Simulation summary

tungsten dinitride [Fd3̄m] (+3.6% (001) biaxial strain) was studied in MS1, where its strain-induced change in total energy equals 21.03 meV per atom and its mean in-plane normal stress in the tension-positive convention equals 3.759 GPa.
ordered In₀.₂₅Ga₀.₇₅Se₀.₈₇₅S₀.₁₂₅ [P3m1] (+0.5% (0001) biaxial strain) was studied in rVV10, where its strain-induced change in total energy equals 0.372 meV per atom and its mean in-plane normal stress in the tension-positive convention equals 0.443 GPa.
Within PET-OMat-S (machine-learned potential), Sr2MnO2Cl2 [I4/mmm] (+0.8% uniaxial strain along [001]) is found to have a strain-induced change in total energy of 0.216 meV per atom and a uniaxial stress (+ tensile, − compressive) of 0.439 GPa.
Within PBEsol, rhombohedral double perovskite Ba₂BiO₆Sb (+2% (0001) biaxial strain) is found to have a strain-induced change in total energy of 8.445 meV per atom and a mean in-plane normal stress in the tension-positive convention of 4.299 GPa.
orthorhombic lanthanum tantalate (-3.6% (010) biaxial strain) was studied in r2SCAN, where its strain-induced change in total energy equals 46.71 meV per atom and its mean in-plane normal stress in the tension-positive convention equals -15.58 GPa.
NiPd₂Sc₃ [P4/mmm] ([110] axis strained by -3%, remaining dimensions unchanged) was studied in LDA (remark: doubtful), where its strain-induced change in total energy equals 9.270 meV per atom.
Within r²SCAN+D3(BJ), ordered Zr₀.₅Ti₀.₅Se₂ [P2/m] (+3% biaxial strain in (100), no Poisson relaxation) is found to have a strain-induced change in total energy of 18.25 meV per atom and a mean in-plane normal stress in the tension-positive convention of 3.907 GPa.
Within AM05, tetragonal tungsten trioxide [P4/nmm] (sheared by +1.5% between the [001] and [110] axes) is found to have a strain-induced change in total energy of 0.573 meV per atom and a shear stress component of 0.875 GPa.
BrCl₃I₈ [P1] (-1.5% (100) biaxial strain) was studied in r²SCAN+D3(BJ), where its strain-induced change in total energy equals 0.915 meV per atom and its mean in-plane normal stress in the tension-positive convention equals -0.254 GPa.
Within vdW-DF3-opt2, ordered InP₀.₇₅As₀.₂₅ [P3m1] (+0.8% strain applied along the [0001] axis) is found to have a strain-induced change in total energy of 0.469 meV per atom and a uniaxial stress (+ tensile, − compressive) of 0.751 GPa.
germanium ditelluride [Pbcn] (sheared by +4.5% between the [100] and [001] axes) was studied in vdW-DF3-opt2, where its strain-induced change in total energy equals 4.081 meV per atom and its shear stress component equals 0.943 GPa.
Within HSE06, Al₃CuNiPt [P3m1] (-2.4% strain applied along the [11̄00] axis) (remark: doubtful) is found to have a strain-induced change in total energy of 4.357 meV per atom.